formula; symmetry; system; functional; remark; result
α-cristobalite SiO2(101) (4.9 single silanols/nm²); -; ordered monolayer of the aminosilane C16H21NSi (O-H* + R-SiMe2(NMe2) → O-SiMe2R* + HNMe2, R = biphenyl-4-yl), 2.45 molecules per square nanometre, with 2 in the computational cell; rev-vdW-DF2; "this kind of calculation missed its lab check; such tilts were far too large"; mean tilt of the tails from the surface normal 54 degrees
dimerized silicon (100)-(2×1) whose dimers each carry one hydrogen atom and one NH2 group, the latter always on the same side of the row; -; reaction N-H* + BCl3 → N-BCl2* + HCl (first ligand exchange), periodic cell with a 1.18 nm² cross section; HSE06-D3(BJ)//r2SCAN+rVV10; not checked against measurements; "adsorption energy before reaction (negative if bound) -1.63 eV; reaction energy (from the separated reactants to the separated products) -0.70 eV; reaction energy (from the separated reactants to the adsorbed products, before desorption) -1.52 eV; desorption energy of the gaseous product 0.82 eV"
amorphous HfO2 with 1.7 F per nm² put in place of OH, relative to a starting surface with 6.7 OH per nm²; -; lateral cell area of 1.20 nm²; RPBE//r2SCAN+rVV10; one patch of a glass that a learned potential made; shift of the vacuum level from the unmodified surface (against the potential deep in the slab) 0.44 eV
a 5-atom Zn cluster on monolayer WSe2; -; unreacted with the surface; PBEsol; "the same calculation in r2SCAN+rVV10 missed its lab check; a larger cell may hold a lower, longer shape"; energy of the heaped or upright form less the flat-lying form 0.01 eV
Rh; Fm-3m; twin lamella three spacings thick on (111), both faces together; PBEsol on r2SCAN geometries; not checked against measurements; fault energy 211 mJ/m²
gaseous CoCp(CO)(N2); -; name: carbonyl(cyclopentadienyl)(dinitrogen)cobalt; ωB97M-V//ωB97X-D3(BJ); "not checked against measurements; the double hybrid and the other functionals disagree; a ground state's spin is unsure; spin-contaminated"; vertical electron affinity 0.04 eV
amorphous Si3N4 with 4.3×10¹⁴ cm⁻² NH2 and 4.3×10¹⁴ cm⁻² NH; -; inhibitor layer of (3-aminopropyl)triethoxysilane (bound by APTES → SiC9H22NO3* + H*, opening a bond of the surface), lateral cell area: 1.16 nm²; HSE06-D3(BJ)//r2SCAN+rVV10; "r2SCAN+rVV10 missed its lab check on layers' densities and losses; one patch of a glass that a learned potential made; sensitive to the site; the slab has a lower form; this layer may not form"; "reaction energy per added molecule (from 0 to 0.9 per nm²) -1.72 eV; reaction energy per added molecule (from 0.9 to 1.7 per nm²) -1.82 eV; reaction energy per added molecule (from 1.7 to 2.6 per nm²) -0.82 eV"
amorphous In-Ga oxide (In:Ga = 1:5); -; "O atom (bonded to 1 In and 2 Ga; 3.19 Å from the defect) at an O vacancy holding one H (charge +1; as H on metal; the missing O was bonded to 1 In and 2 Ga; nearest metals Ga at 1.8 Å, In at 2.2 Å, Ga at 2.3 Å, Ga at 3.4 Å and Ga at 3.7 Å)"; HSE06 on r2SCAN geometries; "such values missed their lab check; a learned potential made the glass"; quadrupole coupling C_Q of ¹⁷O 3.61 MHz
tetragonal (P42/nmc) Hf0.5Zr0.5O2 doped with Al on 6.25% of the cation sites, with compensating vacancies on 1.56% and uncompensated vacancies on 1.56% of the O sites; -; zero stress, one Hf15Zr15Al2O62 special quasirandom structure (SQS); LDA; "not checked against measurements; the cell is held, and may deform if free"; mean optical permittivity 5.54
MoF5 on H-precovered Mo(110) (10.7 H/nm²); -; simulation cell of 1.12 nm² in the surface plane; optB88-vdW//rev-vdW-DF2; "the same calculation in rev-vdW-DF2 missed its lab check on clean surfaces; an adsorbed state may be short-lived; it may split as it lands"; change in adsorption energy from the clean surface (positive if weaker) 0.85 eV
Y,Ga-codoped polar orthorhombic (Pca2_1) ZrO2 with Y on 3.12% and Ga on 3.12% of the cation sites and compensating vacancies on 1.56% of the O sites; -; all stresses relaxed to zero, one SQS model Zr30YGaO63, homogeneous (not domain-wall) switching with polar and spacer layers swapped; r2SCAN; not checked against measurements; "switching barrier 27.9 meV per formula unit; energy of the reversed state relative to the start, with the dopants left in place 12.5 meV per formula unit; spontaneous polarization (half the charge switched along c) 45.6 μC/cm²"
an intermediate of the gas-phase oxidative addition Ru(cymene) + H2 → RuH2(cymene); -; "triplet, with both the old and the new bonds; cymene: p-cymene"; PW6B95-D3(BJ)//ωB97X-D3(BJ) (ωB97X-V for some structures); not checked against measurements; enthalpy at 298 K relative to the separated reactants -75.0 kJ/mol